Crystal & Symmetry & Case & Method & Remark & Result \\
\hline
ZnNbF6 & P312 & +2.4% biaxial strain in the (0001) plane, other dimensions held & PBEsol & - & lowest zone-center optical phonon frequency (negative if imaginary) 105.2 1/cm \\
ordered Ga0.6In0.4Bi & I-4m2, no. 119 & - & r²SCAN & - & lowest zone-center optical phonon frequency (negative if imaginary) 26.10 1/cm \\
Pt2TiScCa & I-4m2, no. 119 & - & PBEsol & without LO-TO splitting & maximum zone-center phonon frequency (no LO-TO splitting) 293 1/cm \\
Cu2InGaS4 & I-4 & - & HISS & - & theoretical Eg 2.21 eV \\